{"compound": "C8H6Te2", "space_group": "P21/c", "method": "r2SCAN+D3(BJ)", "remark": "doubtful", "directional harmonic mean hole mass ⟨1/m_h*⟩⁻¹ [mₑ]": 1.445}
{"compound": "Mg2Cd2SSe3", "space_group": "P3m1, no. 156", "method": "DFT-r2SCAN", "directional harmonic mean hole mass ⟨1/m_h*⟩⁻¹ [mₑ]": 0.470, "Voigt–Reuss–Hill shear modulus [GPa]": 16.58, "Hill Young's modulus E_H [GPa]": 45.05, "elastic constant C11 [GPa]": 76.66, "elastic constant C12 [GPa]": 44.66}
{"compound": "AuFeFBr3", "space_group": "P1, no. 1", "method": "r2SCAN+D3(BJ)", "remark": "doubtful", "directional harmonic mean hole mass ⟨1/m_h*⟩⁻¹ [mₑ]": 0.773}
{"compound": "CsLuCl2Br2", "space_group": "R3m", "system": "at 1.5 GPa", "method": "rev-vdW-DF2", "remark": "doubtful", "directional harmonic mean hole mass ⟨1/m_h*⟩⁻¹ [mₑ]": 1.354}
{"compound": "Rb2K2AgAuSb2", "space_group": "Pm, no. 6", "method": "DFT-PBEsol", "remark": "doubtful", "directional harmonic mean hole mass ⟨1/m_h*⟩⁻¹ [mₑ]": 1.464}
{"compound": "InGaS3", "space_group": "P61, no. 169", "system": "-1.5% uniaxial strain along [0001]", "method": "DFT-r2SCAN", "directional harmonic mean hole mass ⟨1/m_h*⟩⁻¹ [mₑ]": 1.761, "strain energy per atom [meV per atom]": 0.974, "stress along the uniaxial loading direction (positive for tension) [GPa]": -0.819}
{"compound": "hydrogen bromide phase III", "system": "+1.2% biaxial strain in the (001) plane", "method": "DFT-r2SCAN", "directional harmonic mean hole mass ⟨1/m_h*⟩⁻¹ [mₑ]": 1.248}
{"compound": "CsHI2", "space_group": "I4/mcm", "system": "-1.5% uniaxial strain along [100]", "method": "DFT (LDA)", "directional harmonic mean hole mass ⟨1/m_h*⟩⁻¹ [mₑ]": 0.758, "strain energy per atom [meV per atom]": 0.343, "stress along the uniaxial loading direction (positive for tension) [GPa]": -0.189}
{"compound": "rock-salt BaO", "space_group": "Fm-3m", "system": "+4.5% shear strain between [001] and [110]", "method": "GLLB-SC", "remark": "doubtful", "directional harmonic mean hole mass ⟨1/m_h*⟩⁻¹ [mₑ]": 1.102}
{"compound": "C2Br3N", "space_group": "P21/c, no. 14", "system": "at 1.5 GPa", "method": "r2SCAN+D3(BJ)+SOC", "directional harmonic mean hole mass ⟨1/m_h*⟩⁻¹ [mₑ]": 2.331}
{"compound": "SnS2", "system": "sheet, +2.4% biaxial strain in its plane", "method": "DFT (LDA)", "directional harmonic mean hole mass ⟨1/m_h*⟩⁻¹ [mₑ]": 0.464, "strain energy per atom [meV per atom]": 11.50, "avg. in-plane σ_2D (tension > 0) [N/m]": 2.076}
{"compound": "C2H4N4", "space_group": "P21/c, no. 14", "system": "at 1.5 GPa", "method": "optB88-vdW", "remark": "doubtful", "directional harmonic mean hole mass ⟨1/m_h*⟩⁻¹ [mₑ]": 9.014}
{"compound": "ScAgCr2O8", "space_group": "I-4m2", "system": "at 8 GPa", "method": "DFT-r2SCAN", "directional harmonic mean hole mass ⟨1/m_h*⟩⁻¹ [mₑ]": 1.834}
{"compound": "In2Ga5PAs6", "space_group": "R3m, no. 160", "method": "DFT-r2SCAN", "directional harmonic mean hole mass ⟨1/m_h*⟩⁻¹ [mₑ]": 0.130}
{"compound": "RbCaCl3", "space_group": "P4/mbm", "method": "DFT-PBEsol", "remark": "doubtful", "directional harmonic mean hole mass ⟨1/m_h*⟩⁻¹ [mₑ]": 1.664}
{"compound": "Hf2Sn3S6Se4", "space_group": "P3m1", "system": "at 1 GPa", "method": "rev-vdW-DF2", "directional harmonic mean hole mass ⟨1/m_h*⟩⁻¹ [mₑ]": 0.335}
{"compound": "Ga2F3", "space_group": "C2/m, no. 12", "system": "at 8 GPa", "method": "GLLB-SC", "directional harmonic mean hole mass ⟨1/m_h*⟩⁻¹ [mₑ]": 1.436}
{"compound": "Sr4As2ClBr", "space_group": "P-1, no. 2", "system": "P-1 order", "method": "DFT-r2SCAN", "directional harmonic mean hole mass ⟨1/m_h*⟩⁻¹ [mₑ]": 0.706, "total-energy difference E − E(ordered P2/m) [meV per atom]": -0.292}
{"compound": "Sc3Ag3Te2Se4", "space_group": "C2/m, no. 12", "method": "DFT-PBEsol", "remark": "doubtful: the gap is so narrow that the bands may be inverted", "directional harmonic mean hole mass ⟨1/m_h*⟩⁻¹ [mₑ]": 0.219}
{"compound": "3R-Lu2CCl2", "system": "+2% uniaxial strain along [1-100], other dimensions held", "method": "r2SCAN+D3(BJ)", "remark": "doubtful", "directional harmonic mean hole mass ⟨1/m_h*⟩⁻¹ [mₑ]": 1.008}
{"compound": "Bi2S2Se", "space_group": "Immm, no. 71", "method": "MS-B86bl", "directional harmonic mean hole mass ⟨1/m_h*⟩⁻¹ [mₑ]": 0.244}
{"compound": "HgAlN3O6", "space_group": "R3, no. 146", "method": "DFT-r2SCAN", "remark": "doubtful", "directional harmonic mean hole mass ⟨1/m_h*⟩⁻¹ [mₑ]": 8.103}
{"compound": "NaVN2", "space_group": "Fd-3m, no. 227", "method": "DFT-PBEsol", "remark": "doubtful", "directional harmonic mean hole mass ⟨1/m_h*⟩⁻¹ [mₑ]": 0.270, "aggregate shear-wave velocity V_S [km s⁻¹]": 2.643, "Debye temperature derived from elastic moduli [K]": 347.4}
{"compound": "ScAlCl6", "system": "two-dimensional crystal", "method": "DFT-r2SCAN", "remark": "doubtful", "directional harmonic mean hole mass ⟨1/m_h*⟩⁻¹ [mₑ]": 1.014}